Calculated properties

## clean Mo(110) vs. methylated amorphous SiO2 as a proxy for SiOCH, with Si-CH3 and OH densities of 2.8 and 1.4 nm⁻², initial uptake of MoCl5 after the inhibitor aniline (100 Pa; a full layer wherever it stays), precursor at 10 Pa
transition-state theory on r2SCAN+rVV10 (no better than guessing on published processes) results
remark: this method missed its lab check on sticking probabilities; first steps on ideal surfaces, not a film's selectivity; one patch of a glass that a learned potential made; the limits are for a further step that takes 1 s or no time; the slab may have a lower form; this approach missed its lab check on selectivity; uptake on SiOCH is rough
lower bound on the base-10 logarithm of the uptake rate on Mo(110) relative to SiOCH at 400 °C: 1.9
lower bound on the base-10 logarithm of the uptake rate on Mo(110) relative to SiOCH at 550 °C: 1.6
upper limit of log10 of the uptake rate on Mo(110) over that on SiOCH at 400 °C: 3.7
upper limit of log10 of the uptake rate on Mo(110) over that on SiOCH at 550 °C: 3.9